Computed values

| compound | symmetry | method | G_VRH [GPa] | aggregate Young's modulus Y (VRH) [GPa] | C11 [GPa] | C12 [GPa] | C13 [GPa] | C33 [GPa] |
|---|---|---|---|---|---|---|---|---|
| Pb₂HgGa₂O₆ | R-3m, rhombohedral | MACE-MPA-0 (machine-learned potential) | 11.22 | 31.10 | 99.44 | 57.76 | 9.37 | 75.78 |